First-principles data

1. Sn7Ge9 (space group P3m1), neutral Ge vacancy (site 2 of 9), 48-atom cell: DFT-r2SCAN (remark: doubtful: the moment doesn't fit the electron count, so bands are partly filled on this k-mesh) total spin magnetic moment of the cell 0.667 μ_B, maximum site-projected spin moment 0.097 μ_B
2. NiHfAs2 (space group Pnma), (001) surface, 19.4 Å film: DFT-HSE06 computed band gap 0.00 eV
3. RbCaCO3F (11-20) (space group P-6m2, No. 187), 5.1-Å-thick slab: SevenNet-0 (machine-learned potential) specific surface energy 0.36 J/m2
4. HfTa5Mo4 (space group P4/mmm), (110) surface, 6.8 Å film: HSE12 work function Φ 4.75 eV
5. Bi2In3SbTe9, neutral Bi vacancy (VBi) in a sheet, 30-atom simulation cell: DFT-HSE06 (remark: doubtful) work function Φ 4.74 eV
6. Sr16Cu15Pd (space group P-6m2, No. 187): HSEsol density of states N(E) averaged over approximately EF ± 0.4 eV 0.464 states/eV per atom
7. WPt2 (001) (space group Cmcm, No. 63), 4.5-Å-thick slab: DFT-PBEsol work function Φ 5.24 eV
8. IrPd5 (11-20) (space group P-6m2, No. 187), 8.2-Å-thick slab: DFT-r2SCAN specific surface energy 1.86 J/m2
9. Ca2YAu2AgIn3 (space group Amm2): DFT-r2SCAN (remark: doubtful) density of states N(E) averaged over approximately EF ± 0.2 eV 0.510 states/eV per atom
10. Pb2HgSnSe4 (space group P2/m): PET-MAD-S 1.6 (machine-learned potential) compression modulus 51 GPa
11. Ti2Pt2SSe7 (space group P3m1, No. 156), neutral Pt vacancy (VPt) (site 2 of 2), 36-atom simulation cell: mBEEF (remark: doubtful: the average over energy may be far from the value at the Fermi level itself, and can even change the other way) density of states N(E) averaged over approximately EF ± 0.4 eV 0.329 states/eV per atom
12. TiO2-II (110) (space group Pbcn, No. 60), 3.5-Å-thick slab: DFT-r2SCAN electron affinity (EA) 4.36 eV [experiment: TiO2 (phase not stated): electron affinity = 4.8 eV (single crystal, (110) face, derived from measured work function minus bulk Fermi level depth, UPS and conductivity)]